reaction Al(C2H5)(EtCp)* → Al(C2H5)* + (EtCp)* on Al-terminated Ni2Al3(10-11)
functional: harmonic transition-state theory on optB88-vdW//rev-vdW-DF2
remark: the same calculation in rev-vdW-DF2 missed its lab check on barriers; the saddle has no imaginary mode on a rigid slab; the barrier may be too low, as DFT didn't follow the whole path
log10(k_rev/s⁻¹) at 300 °C, per site at unit coverages: 6.6

PtAl2 in Fm-3m, dissolved Hf, rich limits set by the pure elements or spontaneous vacancies, ignoring other compounds
functional: r²SCAN
remark: this method missed its lab check
equilibrium activation energy for diffusion by the Al vacancy mechanism, relative to its most stable site (Pt-rich limit): 1.89 eV
Al-rich equilibrium activation enthalpy of diffusion via V_Al, with its most stable site as the zero of energy: 3.34 eV

a single Nb adatom at an A step (with a square microfacet) of Ru(0001)
functional: r2SCAN+rVV10
remark: the slab's magnetism may be an artefact
ΔE(terrace → step foot): -1.160 eV

fluorinated bixbyite-type Y2O3(111) with 3.1 F atoms/nm² in bridge sites, surface O atom (bonded to 3 Y, and to Si of the adsorbate; 0.2 Å below the adsorbate-free surface's top heavy atom) beside reacted SiMe3Cl (split into C3H9Si (on O) and Cl (on Y)), surface concentration Γ = 0.52 nm⁻²
functional: r2SCAN+rVV10
remark: other products may be lower
smallest bond length d(O–Y): 2.42 Å
largest bond length d(O–Y): 2.47 Å
O(surface)-Si(adsorbate) bond distance: 1.67 Å

4H-SiC in P63mc, Pd on Si's site, 4H polytype, hexagonal (h) Si site, charge +2, no free-carrier scattering, 1e20 defects/cm³
functional: PBEsol (partly with r2SCAN force constants) + T-matrix and Boltzmann transport
remark: the same calculation in r2SCAN missed its lab check on dopants that give free carriers; the defect's scattering is probably a little low; from a small supercell, whose images affect the defect strongly
avg. phonon-defect scattering rate (ΔIFC only, f = 2 THz): 0.21 ns⁻¹
avg. phonon-defect scattering rate (ΔIFC only, f = 3 THz): 1.1 ns⁻¹
avg. phonon-defect scattering rate (ΔIFC only, f = 4 THz): 3.7 ns⁻¹
avg. phonon-defect scattering rate (ΔIFC only, f = 6 THz): 46 ns⁻¹
avg. phonon-defect scattering rate (ΔIFC only, f = 8 THz): 120 ns⁻¹
avg. phonon-defect scattering rate (ΔIFC only, f = 12 THz): 82 ns⁻¹

clean (-111) face of HfO2 in the monoclinic phase, surface Hf atom (bonded to 6 O, and to Cl of the adsorbate; 1.3 Å below the adsorbate-free surface's top heavy atom; one of 3 alike) beside the adsorbed product of the step TiCl3* → TiCl2* + Cl* (earlier: TiCl4 dissociates at its bond to Cl), surface concentration Γ = 0.76 nm⁻²
functional: HSE06 ΔSCF on r2SCAN+rVV10 geometries
remark: its lab check passed, but had no case like this; the product may have lower forms; less sure for a transition metal in a compound
XPS chemical shift of Hf 4f7/2 from the substrate component: 0.30 eV

HF-induced splitting of the Si–N bond in a water-solvated silicon nitride cluster (SiF3-N(SiH3)2), associative attack at 1 molar etchant, with 2 more water molecules included explicitly
functional: ωB97M-V/SMD//B3LYP-D4
remark: this method missed its lab check; the change with temperature is unreliable; ωB97M-V's Si-N barriers are far below those from measured etch rates
Δ‡G at 80 °C (greatest increase from the reactants or any preceding local minimum): 42.4 kJ/mol
log10(k_Eyring/s⁻¹) per bond at 80 °C with 1 mol/L etchant: 6.6

gaseous Ir(CO)2, name: dicarbonyliridium
functional: G0W0@ωB97X-D3(BJ)//ωB97X-D3(BJ)
remark: not checked against measurements
BE of occupied level 1 (levels counted from the highest, degeneracies grouped): 8.1 eV
BE of occupied level 2 (levels counted from the highest, degeneracies grouped): 8.6 eV
BE of occupied level 3 (levels counted from the highest, degeneracies grouped): 8.9 eV
BE of occupied level 4 (levels counted from the highest, degeneracies grouped): 9.0 eV
BE of occupied level 5 (levels counted from the highest, degeneracies grouped): 9.5 eV
BE of occupied level 6 (levels counted from the highest, degeneracies grouped): 10.0 eV

Si3H8 adsorbed on Si-terminated C54-TiSi2(111) precovered with 13.2 F per nm², 1.36 nm² cell
functional: rev-vdW-DF2
remark: this method missed its lab check on clean surfaces; the surface itself rearranges; the layer rearranges into a lower form than its reference; it may split as it lands; an adsorbed state may be short-lived; the layer has a lower arrangement that the search missed; the search may have missed a lower arrangement of the layer; may include a further rebuilding of the surface; the layer is metastable; it binds differently on the clean surface
adsorption energy relative to that on the clean surface (positive = destabilized): 0.39 eV

TiAlN2 in I41/amd, Cl trapped at a vacancy of N, Cl next to 3 Al and 3 Ti and 2 N
functional: r²SCAN
Bader charge on Cl: -1.04 e
V_Bader(Cl): 15.4 Å³

hydroxylated anatase TiO2(001), with 4.7 terminal OH per nm², etch step *Ti + *OH + HCl(g) → *Ti-Cl + H2O(g) (HCl turning OH into H2O), 1.28 nm² cell
functional: transition-state theory on RPBE//r2SCAN+rVV10
remark: not checked against measurements; the products lie above the transition state
log10 of the rate per empty site in s⁻¹ for gas-phase reactant at 1 Torr crossing the barrier at 25 °C: -6.7
log10 of the rate per empty site in s⁻¹ for gas-phase reactant at 1 Torr crossing the barrier at 250 °C: -3.1
log10 of the rate per empty site in s⁻¹ for gas-phase reactant at 1 Torr crossing the barrier at 600 °C: -1.2
log10 of the first-order rate constant in s⁻¹ for reaction of the adsorbed reactant at 25 °C: 0.4
log10 of the first-order rate constant in s⁻¹ for reaction of the adsorbed reactant at 250 °C: 5.3

5-layer stack of BN in Ab Bc Cb Bc Ab stacking, stacking order: bottom → top, anions: uppercase
functional: rev-vdW-DF2
remark: not checked against measurements; this method probably binds layers somewhat too strongly
Eb per interface: 21.21 meV/Å^2

dissociation of adsorbed HCOOH into adsorbed HCO and OH on Ir(211) with 1.6 cyclopentadienyl (Cp) per nm² already adsorbed, cell cross-section 1.82 nm^2
functional: harmonic transition-state theory on r2SCAN+rVV10//rev-vdW-DF2
remark: the same calculation in rev-vdW-DF2 missed its lab check on clean surfaces' barriers; any barrier to entering the layer is left out
decadic logarithm of the reactive sticking coefficient at 300 °C in the absence of blocking by the layer: 0.0

amorphous indium-gallium oxide (1:2 In:Ga), O atom (bonded to 3 Ga; 2.90 Å from the defect) at an O vacancy holding two H (charge +2; as one H on metal and a hydroxyl; the missing O was bonded to 3 Ga; nearest metals Ga at 2.0 Å, Ga at 2.1 Å, Ga at 2.3 Å, Ga at 2.8 Å and Ga at 3.1 Å)
functional: r²SCAN
remark: such values missed their lab check; a learned potential made the glass
¹⁷O NMR quadrupolar coupling parameter C_Q: 4.26 MHz
asymmetry ηQ of the quadrupole coupling tensor: 0.43

surface reaction SiH2I2_ad → SiH2I_ad + I_ad on Si-terminated MoSi2(112) (tetragonal phase) in the presence of 14.5 coadsorbed F per nm², cell cross-section 1.24 nm^2
functional: harmonic transition-state theory on RPBE//rev-vdW-DF2
remark: the surface itself rearranges; the layer rearranges into a higher form than its reference, and a lower one may exist; the layer has a lower arrangement that the search missed; may include a further rebuilding of the surface; only an estimate, as no saddle converged
log10(k_rev/s⁻¹) at 300 °C, per site at unit coverages: -23.7

aqueous-phase reaction of HF with Si(OH)3-SiH2SiH3 (Si cluster model) that breaks the Si-Si bond, associative attack at 1 molar etchant, with 3 more water molecules included explicitly
functional: B3LYP-D4/C-PCM
remark: this method missed its lab check
free energy rise between the two structures that determine the ωB97M-V barrier (25 °C): 85.9 kJ/mol